First-principles data

crystal; symmetry; system; method; remark; result
monoclinic hafnium oxide; P21/c; Al_{Hf}-Ta_{Hf} complex, charge 0, atom: O with 1 Al at 2.02 Å, 1 Ta at 2.05 Å and 1 Hf at 2.13 Å, 2.0 Å from the defect; HSE06 ΔSCF on r2SCAN geometries; such values missed their lab check; "O 1s core-level shift relative to the same site in the perfect crystal 0.04 eV; O 1s core-level shift with respect to the site-averaged pristine bulk value -0.22 eV"
a-In-Ga-O (cation ratio In:Ga = 3:1); -; "O atom (bonded to 3 In and 1 Ga; to 2 In and 1 Ga without the defect; 2.52 Å from the defect) at interstitial H (charge -1; as H on metal; nearest metals In at 1.9 Å, In at 2.0 Å, Ga at 2.7 Å, In at 3.2 Å and In at 3.2 Å)"; DFT-r2SCAN; "such values missed their lab check; a learned potential made the glass; usually not the lowest form at this charge; includes a lasting rearrangement of the glass"; "nuclear quadrupole coupling constant C_Q of ¹⁷O -1.47 MHz; quadrupolar asymmetry parameter η_Q 0.87"
β-Si3N4; P63/m; B on Si's site next to Ge on Si's site, in its lowest form at each charge; DD-r2SCAN; not checked against measurements; "relaxation volume at charge -1, Fermi level at the top of the valence band -2.9 Å^3; V_rel (q = -1, E_F = CBM) -5.2 Å^3; gradient of formation energy against tensile biaxial strain, (001) plane, charge -1, p-type limit (E_F at VBM) 85 meV/%; strain derivative of the defect formation energy for uniaxial stress along [100] (tensile strain positive), charge state -1, E_F at the VBM, minimum over defect orientations 18 meV/%; upper limit over orientations of the formation energy vs. tensile strain slope, uniaxial stress along [100], charge -1, Fermi energy at the valence band edge 32 meV/%"
ZnO (zinc oxide); -; point defect Os_{Zn}, lowest formation energy configuration for each q; DFT-HSE06; not checked against measurements; "formation enthalpy change ΔH_f of the defect (q = +2, E_F = E_VBM) at -1.5% hydrostatic volumetric strain 154 meV; formation enthalpy change ΔH_f of the defect (q = +2, E_F = E_VBM) at +1.5% hydrostatic volumetric strain -154 meV; ΔE_form (-2% biaxial strain, (001) plane, q = +2, E_F at VBM) 334 meV; ΔE_form (+2% biaxial strain, (001) plane, q = +2, E_F at VBM) -351 meV; E_form(ε = -1%) − E_form(ε = 0), uniaxial σ ∥ [100], q = +2, E_F = E_V, lowest-energy orientation 81 meV; E_form(ε = +1%) − E_form(ε = 0), uniaxial σ ∥ [100], q = +2, E_F = E_V, lowest-energy orientation -16 meV"
α-cristobalite SiO2(101) surface with 4.9 single silanol groups per nm²; -; "band of the Si-O stretch of OH bonded to Si (mixed with the motion of the slab's own bonds; 4 modes per cell) at the reacting site after the step O-HfCl3* + glycol → O-HfCl2(OCH2CH2OH)* + HCl (earlier: HfCl4 binds at O-H and loses Cl as HCl), 1.6 nm² per periodic cell"; rev-vdW-DF2; "not checked against measurements; the product may have lower forms"; IR intensity per cell with the field normal to the surface 61 km/mol
bare Si(100), with buckled dimers (p(2×2)); -; one impact of a neutral 25 eV Ar atom, incident at 30° from the normal, on a line that passes 0.69 Å from Si at the top and 1.27 Å from Si 1.4 Å below the top, slab at 0 K, depths below the host's highest atom, negative above it; r2SCAN molecular dynamics; one trajectory, not a mean; "distance from the projectile to the nearest atom at 1.2 fs 3.75 Å; distance from the projectile to the nearest atom at 7.1 fs 3.11 Å; distance from the projectile to the nearest atom at 13.1 fs 2.49 Å; distance from the projectile to the nearest atom at 19.2 fs 1.93 Å; distance from the projectile to the nearest atom at 26.3 fs 1.59 Å; distance from the projectile to the nearest atom at 37.7 fs 2.22 Å"
bilayer of MoSiGeN4 (N-Si-N-Mo-N-Ge-N from the bottom) in AbBcBbA AbBcBbA stacking; -; bottom-up stacking notation, uppercase anions; r2SCAN+rVV10; not checked against measurements; "relative stacking energy (reference: AbBcBbA BcCaCcB) 69.47 meV per unit cell; vdW gap d_vdW (atomic plane to atomic plane) 3.466 Å; potential step (top vacuum minus bottom vacuum) -1045.1 mV"
the aqueous reaction H2O2 + Y(OH)2(OHf(OH)3)(H2O) → Hf(OH)3(OOH) + Y(OH)3(H2O); -; undissociated molecules at 1 mol/L in pure water, no explicit solvent; r2SCAN-D4/SMD//B3LYP-D4; checked against only a few measurements; reaction free energy at 25 °C 8.4 kJ/mol
Ta3N5 (tantalum(V) nitride); Cmcm; point defect Au_{Ta}, 8f Wyckoff site, 6 N neighbours, mean distance 2.09 Å; DFT-HSE06; -; "r_min(Au–N), charge state q = 0 2.06 Å; Au displacement from the ideal lattice site, charge state 0 0.11 Å; r_min(Au–N), charge state q = -2 1.99 Å; Au displacement from the ideal lattice site, charge state -2 0.61 Å; r_min(Au–N), charge state q = -4 1.99 Å; Au displacement from the ideal lattice site, charge state -4 1.21 Å"
bare α-Al2O3(0001); -; ordered monolayer of the thiol C12H23F3S (R-SH → RS* + H*, R = 12,12,12-trifluorododecyl, H* on a surface anion); rev-vdW-DF2; "not checked against measurements; a small difference, which magnifies errors; at one density or more, protons moved, so the layer isn't quite the equation's product; at one density or more, includes a rearrangement of the surface; at one density or more, a surface atom has sunk, which raises the work function, and another form may be as low"; differential reaction energy per molecule from 3.41 to 3.83 molecules/nm² (negative = favorable) -2.8 eV
O vacancy decorated with 2 H atoms in the interfacial region of amorphous SiO2 on monolayer MoS2; -; depth in a-SiO2 = 1.8 Å, relative to interface 1; HSE06+D3(BJ); "one site in one model; the passivant doesn't stay bonded at the defect"; total spin magnetization in charge state +4 0.00 μB
P21/c Hf0.5Zr0.5O2 with 12.5% of the cations replaced by Sc and 6.25% by Mo; -; relaxed lattice parameters and positions (zero stress), one Hf13Zr13Sc4Mo2O64 SQS, no configurational averaging; DFT-HSE06; not checked against measurements; calculated bandgap energy (counting any defect levels) 3.13 eV